DFT results

gas-phase reaction GaH2I → GaH + HI
functional: PBE0-D3(BJ)
magnitude of the transition state's imaginary frequency: 398 cm-1
Ga-H distance in the transition state (breaking bond): 1.680 Å
Ga-I distance in the transition state (breaking bond): 3.042 Å
I-H distance in the transition state (forming bond): 1.938 Å

electron-induced heterolytic cleavage RhCl(CO)2 → Rh(CO)2⁺ + Cl⁻ in the gas phase
functional: B2GP-PLYP-D3(BJ)//ωB97X-D3(BJ)
remark: not checked against measurements; a ground state's spin is unsure
thermochemical threshold energy at 0 K: 8.11 eV

W in Im-3m, cubic, point defect Au_W
functional: r2SCAN meta-GGA
relaxation volume (216-site supercell): 1.5 Å³
distance from the defect atom to the nearest W atom: 2.80 Å
Bader charge of the Au defect atom: -1.07 e

association complex formed by MoO2F2 and AlH3 in the gas phase before they exchange ligands to yield MoH(O)2F and AlH2F, singlet state
functional: ωB97X-D3(BJ)
entropy at 298 K and 1 bar relative to the separated reactants: -145.7 J/(mol K)
Mo-Al distance (additional bond between the two reactants): 2.81 Å
Mo-Al Mayer bond order (additional bond between the two reactants): 0.26
O-Al distance (additional bond between the two reactants): 1.82 Å
O-Al Mayer bond order (additional bond between the two reactants): 0.71
total Hirshfeld charge on the first reactant's atoms: -0.05 e

fragmentation of surface-bound Mo(HCl)NCl4 into surface-bound MoNCl4 and HCl on the (001) face of beta-Mo2N terminated by molybdenum and nitrogen
functional: RPBE//rev-vdW-DF2
remark: this method puts whole depositions too far uphill
reaction energy (each species adsorbed separately): -0.81 eV

adsorbed (CH3)2NNH2 on Mo(110)
functional: rev-vdW-DF2
zero-point energy change on adsorption: 0.06 eV
net Bader charge on the adsorbate: 0.01 e
work function change on adsorption (one adsorbate per 1.12 nm²): -1.32 eV
highest harmonic wavenumber of the adsorbate: 3316 cm-1

a-SiO2 with a surface OH coverage of 4.1 per nm², triethylaluminium adsorbed on a full inhibitor layer of (dimethylamino)trimethylsilane (bound by SiMe3(NMe2) + H* → SiC3H9* + C2H7N; 2.8 per nm²), cell footprint 1.45 nm², gas pressure set to 10 Pa
functional: transition-state theory on optB88-vdW//r2SCAN+rVV10
remark: not checked against measurements; one patch of a glass that a learned potential made; the slab has a lower form; with estimated vibrations
log10 of the equilibrium fractional coverage by the intact molecule, ignoring reactions (250 °C): -5.9

aqueous conversion of [Ni(C8H4O4)(H2O)5] (octahedral, triplet, ligand bound by 1 carboxyl O) to [Ni(C8H4O4)(H2O)4] (octahedral, triplet, ligand bound by 2 carboxyl O), balanced by liquid water; ligand, in any protonation state: phthalate
functional: r2SCAN-D4/SMD//B3LYP-D4 with no outer waters
remark: not checked against measurements
standard Gibbs energy change at 25 °C: 8.1 kJ/mol

HfO2 in Pca21, Ta on Hf's site, net spin 2 μB at charge -1 and 1 μB at charge -2
functional: HSE06 hybrid DFT
remark: one charge is never the lowest (negative U); from an extrapolated curve; such values missed their lab check
relaxation energy (charge -2, from the geometry of charge -1): 2.09 eV
Huang Rhys factor (charge -2, from the geometry of charge -1): 83

am-InGaZnO4, Ga atom (with a share of the trapped electrons; neighbours O at 1.81, 1.83 and 1.96 Å; nearest metal Ga at 2.60 Å; 1.56 Å from the defect) at an O vacancy (charge 0; the missing O was bonded to 2 Ga and 1 Zn; nearest metals Ga at 1.6 Å, Ga at 1.6 Å, Zn at 2.0 Å, Zn at 3.8 Å and In at 3.8 Å)
functional: r2SCAN meta-GGA
remark: a learned potential made the glass
gain of s electrons in the atom's sphere (relative to the same atom without the defect): 0.06

α-Al2O3 in R-3c, rhombohedral, V_Al–C_Al complex, charge +2, spin 2, about C1 symmetry, nucleus: O with 4 Al at 1.87 to 1.99 Å, 6.24 Å from the atom with the most spin
functional: HSE06 hybrid DFT
remark: the ground state is unsure
isotropic ¹⁷O hyperfine coupling a: -6.67 MHz
axial ¹⁷O hyperfine coupling b (A∥ = a + 2b): -5.86 MHz
quadrupole coupling eQVzz/h of ¹⁷O: 3.22 MHz
field-gradient asymmetry η: 0.62
net spin on the atom (in its Voronoi cell): 0.133 electrons
net s spin on the atom (in its PAW sphere): 0.004 electrons

fcc Cu Σ3(112)[1-10] symmetrical tilt grain boundary with Ti solute, 0.63 nm² per solute atom
functional: DFT (PBEsol)
remark: the same calculation in r2SCAN missed its lab check
segregation energy from a substitutional site in bulk Cu (negative if bound) (most stable site): -0.18 eV

a regular Hf-O bond near the interface of HfO2 on Si(001), 1.7 Å into the amorphous HfO2 from interface 1, the upper (001) face of Si against HfO2, total charge 0, reaction: among the atoms of Hf-O + H2, a step that breaks Si-O and H-H and forms Si-H, O-Hf and O-H
functional: r2SCAN+rVV10
remark: one path at one site in one model; a more direct path may be much lower; an end point may not be fully relaxed; more than one step, with one saddle converged; not checked against measurements
energy of the transition state relative to the neutral site alone and H2 in the gas: 2.48 eV

bare Ge(100), with buckled dimers (p(2×2)), O atom (bonded to 2 Ge of the surface) of reacted O2 (split into 2 × O (on Ge)), coverage 0.78 per nm²
functional: r2SCAN on r2SCAN+rVV10 geometries
remark: other products may be lower
Bader charge of O (ground state): -1.22 e
Bader charge of O (with the core hole, counting its charge): -0.76 e
adsorbate's gain of Bader electrons with the core hole (which overstates the charge transfer): 0.54

lanthanum-doped wurtzite Al0.75Sc0.25N (2.08% of cation sites), cell and ions relaxed to zero stress, single Al35Sc12LaN48 SQS cell
functional: r2SCAN+rVV10
mean Bader charge of Al: 2.49 e
mean Bader charge of Sc: 1.88 e
mean Bader charge of La: 1.78 e
mean Bader charge of N: -2.33 e

polar orthorhombic (Pca21) Hf0.5Zr0.5O2 with Er on 6.25% of the cation sites and compensating vacancies on 1.56% of the O sites, stress-free, one quasi-random Hf15Zr15Er2O63 cell, uniform polarization reversal with the polar and spacer layers swapping roles
functional: r2SCAN meta-GGA
remark: the same calculation in r2SCAN+rVV10 missed its lab check; real films switch at far lower fields
intrinsic coercive field from the path's steepest slope (forward): 10.7 MV/cm
intrinsic coercive field from the path's steepest slope (backward): 8.9 MV/cm

diamond cubic Si in Fd-3m, cubic, H_i–Sn_Si complex, charge +1, Cs symmetry, atom: the defect's H, with 1 Si and 1 Sn as neighbours
functional: r2SCAN meta-GGA
on-site force constant (stiffest axis, with all other atoms held): 17.0 eV/Å²
on-site force constant (middle axis, with all other atoms held): 1.35 eV/Å²
on-site force constant (softest axis, with all other atoms held): 0.26 eV/Å²
harmonic zero-point energy with H less that with D: 53 meV

reaction Ta((CH3)3CN)* → TaN* + CH3C(CH3)CH3* on N-terminated ε-TaN(10-11)
functional: optB88-vdW//rev-vdW-DF2
remark: the same calculation in rev-vdW-DF2 missed its lab check; a lower path, on which other bonds change too, may exist; the barrier may be too low, as DFT didn't follow the whole path
activation barrier from the adsorbed reactant: 1.31 eV

gas-phase dissociative electron attachment e⁻ + Si(OH)2(OEt) → Si(OH)2 + OEt⁻
functional: CCSD(T)//ωB97X-D3(BJ)
remark: not checked against measurements
thermochemical threshold energy at 0 K: 1.20 eV

h-BN in P63/mmc, hexagonal, point defect Au_B
functional: HSE06 hybrid DFT
emission width at 300 K (hole capture at charge -1): 0.51 eV

dissociation of adsorbed CH2CH into adsorbed CH2C and H on Ru(10-15)
functional: RPBE//rev-vdW-DF2
remark: not checked against measurements
reaction energy (each species adsorbed separately): -0.67 eV

anatase TiO2 in I41/amd, tetragonal, point defect Na_i
functional: HSE06 + a hydrogenic model with r2SCAN's band mass
remark: a lower state may be missing; the host's gap is unsure; this method missed its lab check
transition level above valence band (+1/0): 3.68 eV
transition level below conduction band (+1/0): 0.00 eV

gas-phase dissociative electron attachment e⁻ + GaH2Me → GaH2⁻ + CH3
functional: ωB97M-V//ωB97X-D3(BJ)
remark: not checked against measurements
thermochemical threshold energy at 0 K: 2.04 eV

TiAl3 in I4/mmm, tetragonal, random distribution of aluminum vacancies, D0₂₂-type, defect concentration 8% on the aluminum sublattice, 6.2 per 100 sites overall, no phonons, direction-averaged
functional: r2SCAN + Kubo-Greenwood on PBEsol geometries
remark: not checked against measurements
residual resistivity: 107 μΩ cm
residual resistivity per defect concentration: 17 μΩ cm per % of sites

dissociation of adsorbed CH2C(CH)O into CH2CCH* and O* on Si-terminated NiSi2(111)
functional: r2SCAN+rVV10//rev-vdW-DF2
remark: not checked against measurements
reaction energy (each species adsorbed separately): 0.52 eV

SiF2N(CH3)2* → N(CH3)2* + SiF2* on Si-terminated Mo3Si(110)
functional: optB88-vdW//rev-vdW-DF2
remark: the same calculation in rev-vdW-DF2 missed its lab check
activation barrier from the adsorbed reactant: 0.93 eV

gas-phase reaction IrO2(OH)2⁻ → IrO2(OH)⁻ + OH
functional: ωB97M-V//ωB97X-D3(BJ)
remark: not checked against measurements; unsure, as CCSD(T) disagrees
dissociation energy at 0 K: 2.24 eV

dissociative ionization of gaseous RuO2(OH)2 to RuO2(OH)⁺ + OH + 2e⁻ by electron impact
functional: r2SCAN-D4//ωB97X-D3(BJ)
remark: not checked against measurements
thermochemical threshold energy at 0 K: 12.87 eV

yttrium-doped wurtzite AlN (16.7% of cation sites), (0001) film, ε_xx = ε_yy = -2%, single SQS cell (Al40Y8N48), single ferroelectric domain
functional: r2SCAN+rVV10
remark: not checked against measurements
elastic constant C11: 338 GPa
elastic constant C12: 159 GPa
elastic constant C13: 125 GPa
elastic constant C33: 330 GPa
elastic constant C44: 84 GPa

the gas-phase dissociative ionization e⁻ + Nb(NtBu)Br → Nb(NtBu)⁺ + Br + 2 e⁻
functional: B2GP-PLYP-D3(BJ)//ωB97X-D3(BJ)
remark: not checked against measurements
thermochemical threshold energy at 0 K: 10.62 eV

gaseous SiF(OMe)⁺, doublet, cation of: fluoro(methoxo)silicon
functional: ωB97X-D3(BJ)
Si-F distance: 1.550 Å
Si-O distance: 1.549 Å
F-Si-O angle: 119 degrees

Ag in Fm-3m, cubic, freestanding NW (wire axis ∥ [110], D = 1.51 nm), 30-atom repeat unit, axial transport at 300 K
functional: PBEsol + non-self-consistent spin-orbit coupling on rescaled r2SCAN geometries
remark: not checked against measurements
ballistic conductance (Fermi level shifted by -0.2 eV): 20.3 G₀
ballistic conductance (Fermi level shifted by -0.1 eV): 21.5 G₀
ballistic conductance (Fermi level shifted by +0.1 eV): 19.7 G₀
ballistic conductance (Fermi level shifted by +0.2 eV): 19.0 G₀